| crystal | space group | functional | result |
|---|---|---|---|
| triclinic CaY2Si3O10 | P-1 | DFT-r2SCAN | nearest neighbours (Si–O) 1.59 Å; nearest neighbours (Y–O) 2.21 Å; nearest neighbours (Ca–O) 2.36 Å |
| tetragonal Ti2Ga3 | P4/m | DFT-r2SCAN | nearest neighbours (Ga–Ga) 2.62 Å; nearest neighbours (Ti–Ga) 2.63 Å |
| trigonal Ba2PdCrO6 | P-3m1 | DFT-r2SCAN | nearest neighbours (Cr–O) 1.93 Å; nearest neighbours (Pd–O) 2.00 Å; nearest neighbours (Ba–O) 2.87 Å |
| monoclinic TlCdAsTe3 | P21/m | r2SCAN+rVV10 | nearest neighbours (As–Te) 2.64 Å; nearest neighbours (Cd–Te) 2.81 Å; nearest neighbours (Tl–Te) 3.39 Å |
| orthorhombic Y2CoRuZn | Imm2 | DFT-r2SCAN | nearest neighbours (Co–Ru) 2.47 Å; nearest neighbours (Co–Zn) 2.53 Å; nearest neighbours (Y–Co) 2.90 Å |
| tetragonal ZnIn2Sn | P4/mmm | DFT-r2SCAN | nearest neighbours (In–In) 3.06 Å; nearest neighbours (Zn–Sn) 3.06 Å |
| hexagonal ScCo4In | P63mc | DFT-r2SCAN | nearest neighbours (Co–Co) 2.42 Å; nearest neighbours (Co–In) 2.85 Å; nearest neighbours (Sc–Co) 2.86 Å |
| monoclinic CoV2O6 | P21/c | r2SCAN+U | nearest neighbours (V–O) 1.70 Å; nearest neighbours (Co–O) 2.04 Å |
| orthorhombic LiPbBrF2 | Cmcm | DFT-r2SCAN | nearest neighbours (Li–F) 1.93 Å; nearest neighbours (Pb–F) 2.48 Å; nearest neighbours (Pb–Br) 3.21 Å |
| tetragonal CaFeRuB2 | I-4m2 | DFT-r2SCAN | nearest neighbours (Fe–B) 2.05 Å; nearest neighbours (Ru–B) 2.05 Å; nearest neighbours (Ca–Fe) 3.15 Å |
| triclinic C16H19BrN2O | P-1 | r2SCAN+rVV10 | nearest neighbours (C–H) 1.08 Å; nearest neighbours (C–O) 1.23 Å; nearest neighbours (C–N) 1.35 Å; nearest neighbours (C–C) 1.37 Å; nearest neighbours (C–Br) 1.86 Å |
| Sc2MgAl9 | P4/mmm | DFT-r2SCAN | nearest neighbours (Sc–Al) 2.88 Å; nearest neighbours (Al–Al) 2.89 Å; nearest neighbours (Mg–Al) 2.89 Å |
| orthorhombic Ti3NbZn4 | Pmmm | DFT-r2SCAN | nearest neighbours (Ti–Zn) 2.67 Å; nearest neighbours (Nb–Zn) 2.72 Å |
| monoclinic Ca3Au2In4 | C2/m | DFT-r2SCAN | nearest neighbours (Au–In) 2.78 Å; nearest neighbours (Ca–Au) 3.16 Å; nearest neighbours (Ca–In) 3.21 Å |
| triclinic Fe7Co4Ga | P-1 | DFT-r2SCAN | nearest neighbours (Fe–Co) 2.41 Å; nearest neighbours (Fe–Fe) 2.44 Å; nearest neighbours (Fe–Ga) 2.48 Å |
| tetragonal Fr2VCl6 | I4/mmm | r2SCAN+U+rVV10 | nearest neighbours (V–Cl) 2.32 Å; nearest neighbours (Fr–Cl) 3.62 Å |
| TaNbBeB | Amm2 | DFT-r2SCAN | nearest neighbours (Be–B) 1.99 Å; nearest neighbours (Ta–B) 2.44 Å; nearest neighbours (Nb–Be) 2.45 Å |
| orthorhombic BaY2MgO5 | Immm | DFT-r2SCAN | nearest neighbours (Mg–O) 1.88 Å; nearest neighbours (Y–O) 2.24 Å; nearest neighbours (Ba–O) 2.89 Å |
| NbCuGe | P4/nmm | DFT-r2SCAN | nearest neighbours (Cu–Ge) 2.44 Å; nearest neighbours (Nb–Ge) 2.65 Å |
| orthorhombic BiCu2O2(AsO4) | Pnma | r2SCAN+U | nearest neighbours (As–O) 1.67 Å; nearest neighbours (Cu–O) 1.93 Å; nearest neighbours (Bi–O) 2.23 Å |
| rhombohedral MnPd12Cu6 | R-3 | DFT-r2SCAN | nearest neighbours (Pd–Cu) 2.65 Å; nearest neighbours (Pd–Pd) 2.66 Å; nearest neighbours (Mn–Pd) 2.73 Å |
| cubic Cr2Pt6B | Fm-3m | DFT-r2SCAN | nearest neighbours (Pt–B) 2.07 Å; nearest neighbours (Cr–Pt) 2.85 Å |
| VMnFeRu | F-43m | DFT-r2SCAN | nearest neighbours (Mn–Fe) 2.56 Å; nearest neighbours (V–Ru) 2.56 Å |
| tetragonal Rh3SnB | P4/mbm | DFT-r2SCAN | nearest neighbours (Rh–B) 2.08 Å; nearest neighbours (Rh–Sn) 2.63 Å |